one-shot HSE06 on r²SCAN+rVV10 orbitals and geometries predicts that a free-standing (001) film of 4 cation layers cut from tetragonal (P42/nmc) Hf0.5Zr0.5O2 (indexed on a 3.6 × 3.6 × 5.2 Å cell, Hf and Zr in alternate planes, with 2 × (O replaced by 2 F) on each face per 26 Å² cell) (remark: not checked against measurements; the film left that phase as it relaxed, and what it became depends on the search) has a surface excess energy per unit area, averaged over the top and bottom surfaces and referenced to the crystal and free HF and H$_2$O at 0 K of -1.382 J m⁻² and a total energy referenced to the monoclinic (P21/c) bulk crystal and isolated HF and H$_2$O at T = 0 K of -427.3 meV per cation.
DLPNO-CCSD(T)/CBS//B3LYP-D4 plus ωB97M-V/SMD solvation predicts that the aqueous cleavage of the Si-Si bond of SiH(OH)2-SiH3 (a cluster model of silicon) by HF2⁻ with NH4⁺ (3 further explicit waters, etchant at 1 mol/L, its parts already together, associative path) (remark: this method missed its lab check; in ωB97M-V/SMD it lies below a neighboring minimum, so is no barrier from that side) has a Gibbs energy ΔG of transition state 3 (involving 3 hydrogen transfers) at 25 °C referenced to the reactants at infinite separation of 46.3 kJ mol⁻¹.
HISS gives Cl substituting for C neighboring a vacancy on the Si sublattice in 4H-CSi [P6$_3$mc] (C_h–Si_k site pair, total magnetization 2 μ_B (q = +1) and 1 μ_B (q = 0)) (remark: the spin is unsure; such values missed their lab check) an emission linewidth at 0 K for electron capture by the +1 charge state of 0.42 eV and a FWHM at 0 K of the luminescence from hole capture by a centre of charge 0 of 0.39 eV.
PBEsol gives the (11$\bar{2}$2)[1$\bar{1}$00] symmetric tilt grain boundary in hcp Ru (uniaxial tensile strain along the GB normal, no Poisson contraction, 0 K, 44-site bicrystal, narrowest width 4.7 Å, GB separation 13 Å, cutoff energy 450 eV) (remark: not checked against measurements; usually a few % past an instability) a maximum normal stress in a first-principles tensile test of 40.5 GPa.
r²SCAN on HSE06 geometries gives Pt substituting for Ga in ZB AsGa (charge +1, spin 1, about Cs symmetry, nucleus: As with 4 Ga at 2.45 to 2.46 Å, 6.2 Å from the atom with the most spin, mean of 2 alike, the lower in isotropic coupling's size of 2 such) (remark: the ground state is unsure; sensitive to the k-mesh) a ⁷⁵As nuclear quadrupole coupling constant of 9.08 MHz and a net spin within the atom's Voronoi cell of 0.037 electrons.
RPBE gives in-plane diffusion of O in the Σ = 7 (321)[$\bar{1}$11] symmetric tilt grain boundary of Au (fcc) (remark: the same calculation in r2SCAN missed its lab check) an energy of the segregated solute minus that at its most stable site in bulk Au of -0.32 eV.
PBEsol on HSE06 geometries gives antisite Si on the Hf sublattice neighboring H at an interstitial site in zircon-type HfO$_4$Si (charge 0, spin 1/2, about C1 symmetry, nucleus: O with 2 Si at 1.66 to 1.68 Å and 1 Hf at 2.31 Å, 1.68 Å from the atom with the most spin) (remark: this charge is never the stable one) an isotropic ¹⁷O hyperfine constant A$_{iso}$ of -49.5 MHz, a ¹⁷O dipolar hyperfine coupling T (A∥ = a$_{iso}$ + 2T) of -6.93 MHz, a ¹⁷O quadrupole coupling constant of -4.68 MHz and a net spin within the atom's Voronoi cell of 0.042 electrons.
BEEF-vdW on rev-vdW-DF2 geometries gives an ordered monolayer of the phosphonic acid C12H27O3P (R-PO(OH)2 → RPO3* + H2, R = dodecyl) on bare (111)-oriented platinum surface (Γ = 5 molecules nm⁻², 1/cell) (remark: this kind of calculation missed its lab check; such changes were mostly too negative) a coating-induced work function change of -1.54 eV.